Ge2Si5C in Pm, monoclinic, neutral Si-site vacancy (site 3 of 5), cell size N_atoms = 32 by DFT-PBE → mean radial displacement of the defect's first coordination shell (positive outward) 0.250 Å, largest host-atom relaxation distance 0.644 Å
Zr3TiPt4Si4 in Pm, neutral Ti-on-Zr antisite (next to 6 Pt, 5 Si, 2 Ti and 2 Zr), 24-atom cell by DFT-r2SCAN → mean radial displacement of the defect's first coordination shell (positive outward) -0.023 Å, largest host-atom relaxation distance 0.063 Å
WTiMo2Te8 in Pmm2, neutral Te vacancy (next to 1 Mo and 2 Ti), 24-atom cell by rev-vdW-DF2 → mean radial displacement of the defect's first coordination shell (positive outward) 0.275 Å, largest host-atom relaxation distance 0.526 Å
Mg3CdZn2O6 in P3m1, trigonal, neutral Zn-site vacancy (site 2 of 2), cell size N_atoms = 36 by DFT-PBE → mean radial displacement of the defect's first coordination shell (positive outward) 0.376 Å, largest host-atom relaxation distance 0.411 Å
ordered AlSe0.75S0.25 in P3m1, trigonal, neutral Al-site vacancy (site 1 of 4), cell size N_atoms = 32 by PBE+D3(BJ) → mean radial displacement of the defect's first coordination shell (positive outward) -0.660 Å, largest host-atom relaxation distance 1.151 Å
CdZn5O6 in R3, rhombohedral, neutral Zn-site vacancy (site 3 of 3), cell size N_atoms = 24 by DFT-PBEsol → mean radial displacement of the defect's first coordination shell (positive outward) 0.247 Å, largest host-atom relaxation distance 0.504 Å
Mg3CdZn4O8 in Pm, monoclinic, neutral O-site vacancy (site 4 of 6), cell size N_atoms = 32 by DFT-PBE → mean radial displacement of the defect's first coordination shell (positive outward) -0.151 Å, largest host-atom relaxation distance 0.444 Å
ordered GaP0.5Sb0.5 in P3m1, trigonal, neutral Ga-site vacancy (next to 1 P and 3 Sb), cell size N_atoms = 36 by DFT-PBEsol → mean radial displacement of the defect's first coordination shell (positive outward) -0.388 Å, largest host-atom relaxation distance 0.452 Å
InAlGa2O6 in P1, triclinic, neutral In on the Ga site (site 2 of 2), cell size N_atoms = 30 by DFT-r2SCAN → mean radial displacement of the defect's first coordination shell (positive outward) 0.210 Å, largest host-atom relaxation distance 0.464 Å
HfTiBN in R3m, rhombohedral, neutral B-site vacancy, cell size N_atoms = 28 by DFT-PBEsol → mean radial displacement of the defect's first coordination shell (positive outward) 0.069 Å, largest host-atom relaxation distance 0.106 Å
TiCuAl4 in Cmmm, orthorhombic, neutral Ti on the Al site (site 5 of 5), cell size N_atoms = 24 by DFT-r2SCAN → mean radial displacement of the defect's first coordination shell (positive outward) -0.038 Å, largest host-atom relaxation distance 0.122 Å
MgHfB4 in Pmmm, orthorhombic, neutral B-site vacancy (site 1 of 2), cell size N_atoms = 24 by DFT-r2SCAN → mean radial displacement of the defect's first coordination shell (positive outward) 0.165 Å, largest host-atom relaxation distance 0.244 Å
zirconium(IV) sulfide in P-3m1, trigonal, neutral S-site vacancy, biaxially strained by -4.5% in the (0001) plane, cell of 27 atoms by PBE+D3(BJ) → mean radial displacement of the defect's first coordination shell (positive outward) 0.252 Å, largest host-atom relaxation distance 0.261 Å
TiSiC2 in P1, neutral C vacancy (site 7 of 8), 48-atom cell by DFT-r2SCAN → mean radial displacement of the defect's first coordination shell (positive outward) -0.028 Å, largest host-atom relaxation distance 0.112 Å
AgCuAl2 in P2/m, neutral Ag vacancy, 32-atom cell by DFT-PBE → mean radial displacement of the defect's first coordination shell (positive outward) -0.052 Å, largest host-atom relaxation distance 0.092 Å
Al3As2Sb in Imm2, orthorhombic, neutral Sb-site vacancy, cell size N_atoms = 30 by DFT-PBEsol → mean radial displacement of the defect's first coordination shell (positive outward) -0.285 Å, largest host-atom relaxation distance 0.669 Å
ordered Sn0.5Ge0.5O2 in Cmmm, orthorhombic, neutral Ge-site vacancy, cell size N_atoms = 24 by DFT-PBEsol → mean radial displacement of the defect's first coordination shell (positive outward) 0.141 Å, largest host-atom relaxation distance 0.241 Å
VSiC2 in P6_3mc, hexagonal, neutral C-site vacancy (next to 3 Si and 1 V), cell size N_atoms = 32 by DFT-PBEsol → mean radial displacement of the defect's first coordination shell (positive outward) -0.144 Å, largest host-atom relaxation distance 0.300 Å
WMoS3Se in P3m1, trigonal, neutral Se on the Mo site, cell size N_atoms = 24 by PBE+D3(BJ) → mean radial displacement of the defect's first coordination shell (positive outward) 0.088 Å, largest host-atom relaxation distance 0.203 Å
ordered MoS1.5Te0.5 in P3m1, trigonal, neutral Mo on the Te site, cell size N_atoms = 24 by rVV10 → mean radial displacement of the defect's first coordination shell (positive outward) -0.059 Å, largest host-atom relaxation distance 0.079 Å
Hf3TaSe7Te in P3m1, trigonal, neutral Se-site vacancy (site 7 of 7), cell size N_atoms = 36 by PBE+D3(BJ) → mean radial displacement of the defect's first coordination shell (positive outward) 0.269 Å, largest host-atom relaxation distance 0.290 Å
NbWS2Se2 in P-6m2, hexagonal, neutral Se on the W site, cell size N_atoms = 24 by PBE+D3(BJ) → mean radial displacement of the defect's first coordination shell (positive outward) 0.103 Å, largest host-atom relaxation distance 0.143 Å
Cd3Hg3Se2STe3 in Cm, monoclinic, neutral Te on the Se site, cell size N_atoms = 36 by DFT-PBEsol → mean radial displacement of the defect's first coordination shell (positive outward) 0.122 Å, largest host-atom relaxation distance 0.187 Å
barium titanium oxide in Pm, monoclinic, neutral Ti-site vacancy, cell size N_atoms = 30 by DFT-PBE → mean radial displacement of the defect's first coordination shell (positive outward) 0.234 Å, largest host-atom relaxation distance 0.444 Å
ZnSiH6 in Imma, orthorhombic, neutral Zn-site vacancy, cell size N_atoms = 32 by DFT-PBE → mean radial displacement of the defect's first coordination shell (positive outward) 0.143 Å, largest host-atom relaxation distance 0.357 Å
gallium(III) arsenide, neutral As-site vacancy, cell size N_atoms = 32 by DFT-PBE → mean radial displacement of the defect's first coordination shell (positive outward) -0.220 Å, largest host-atom relaxation distance 0.220 Å
Pb3ZrTi2O9 in Pmm2, orthorhombic, neutral O-site vacancy (site 4 of 6), cell size N_atoms = 30 by DFT-PBE → mean radial displacement of the defect's first coordination shell (positive outward) 0.118 Å, largest host-atom relaxation distance 0.229 Å
ordered W0.25Mo0.75Te2 in Pmm2, orthorhombic, neutral Mo-site vacancy (site 1 of 3), cell size N_atoms = 24 by rev-vdW-DF2 → mean radial displacement of the defect's first coordination shell (positive outward) -0.071 Å, largest host-atom relaxation distance 0.086 Å
Ge2PbC3 in P3m1, trigonal, neutral Ge-site vacancy (site 2 of 2), cell size N_atoms = 24 by DFT-r2SCAN → mean radial displacement of the defect's first coordination shell (positive outward) 0.110 Å, largest host-atom relaxation distance 0.295 Å
Ti2Ta2NbVC6 in Amm2, orthorhombic, neutral C-site vacancy (site 3 of 6), cell size N_atoms = 24 by DFT-r2SCAN → mean radial displacement of the defect's first coordination shell (positive outward) 0.074 Å, largest host-atom relaxation distance 0.091 Å
Ge3Si4 in P1, neutral Ge-on-Si antisite (site 4 of 8), 28-atom cell by DFT-r2SCAN → mean radial displacement of the defect's first coordination shell (positive outward) 0.037 Å, largest host-atom relaxation distance 0.039 Å
Mg2AuCu3 in R-3m, neutral Au-on-Cu antisite, under -0.75% of biaxial strain in the (0001) plane ({111} on the underlying cubic axes), 24-atom cell by DFT-PBE → mean radial displacement of the defect's first coordination shell (positive outward) 0.049 Å, largest host-atom relaxation distance 0.115 Å